{"compound": "Sn₃In₂S₇", "space_group": "P2₁/m, no. 11", "system": "(100)-oriented surface, top layer S, then SnS, from the bulk band edges", "method": "DFT-HSE06", "conduction band minimum below the vacuum level [eV]": 4.83}
{"compound": "Cr₃P₂O₈", "space_group": "P2₁/c, no. 14", "system": "neutral phosphorus vacancy defect, P-rich", "method": "r2SCAN+U", "formation energy before geometry optimization [eV]": 13.53, "total magnetic moment change ΔM [Bohr magnetons]": 1}
{"compound": "defect chalcopyrite Al₂ZnTe₄", "system": "antisite tellurium on the zinc sublattice", "method": "r2SCAN+rVV10 with HSE06 band edges", "E_ZPL (hole capture, initial charge -1) [eV]": 1.49, "reorganization energy for hole capture by the q = -1 defect [eV]": 0.67, "mean phonon energy ħω for hole capture at q = -1 [meV]": 13, "classical barrier height E_b for nonradiative h⁺ capture at q = -1 [eV]": 0.25, "peak emission energy E_em for hole capture at charge -1 (if radiative) [eV]": 0.82, "PL FWHM (300 K, hole capture, initial charge -1) [eV]": 0.44}
{"compound": "Sr3As4", "space_group": "Fdd2", "system": "neutral Sr vacancy, site 8a at 0 0 0, Sr-rich", "method": "r2SCAN+rVV10", "formation energy before geometry optimization [eV]": 4.98}